First-principles data

Ti$_4$YLa$_4$N$_{10}$ (Cm, No. 8) by r²SCAN => ρ 5.94 g/cm³, E$_{hull}$ (compound itself excluded from the hull) 53 meV atom⁻¹, cohesion energy 6.24 eV/atom, density of states at the Fermi level 0.17 per eV per atom
SnSrSe$_2$ (P4/mmm, No. 123) by r2SCAN+rVV10 => ρ 5.27 g/cm³, E$_{hull}$ (compound itself excluded from the hull) 29 meV atom⁻¹, cohesion energy 4.11 eV/atom
Al$_7$C (R$\bar{3}$m, No. 166) by r²SCAN => ρ 2.79 g/cm³, E$_{hull}$ (compound itself excluded from the hull) 135 meV atom⁻¹, cohesion energy 4.02 eV/atom, density of states at the Fermi level 0.32 per eV per atom
BiYO$_4$ (P2/c, No. 13), non-spin-polarized by r2SCAN+U+rVV10 => ρ 7.71 g/cm³
Pd$_3$Ge$_2$ (Cmcm, No. 63) by r²SCAN => ρ 9.75 g/cm³, E$_{hull}$ (compound itself excluded from the hull) 40 meV atom⁻¹, cohesion energy 4.45 eV/atom, density of states at the Fermi level 0.29 per eV per atom
NbFeCuO$_6$ (P$\bar{1}$, No. 2) by r2SCAN+U => ρ 4.21 g/cm³, E$_{hull}$ (compound itself excluded from the hull) 55 meV atom⁻¹
Ir$_2$SnO$_7$ (Pm, No. 6) by r2SCAN+rVV10 => ρ 8.89 g/cm³, E$_{hull}$ (compound itself excluded from the hull) 35 meV atom⁻¹, cohesion energy 5.01 eV/atom, density of states at the Fermi level 0.27 per eV per atom
Li$_2$O$_2$ (C2/m, No. 12) by r²SCAN => ρ 2.17 g/cm³, cohesion energy 3.71 eV/atom; vs measured: Li2O2 (P63/mmc): density = 2.26 g/cm³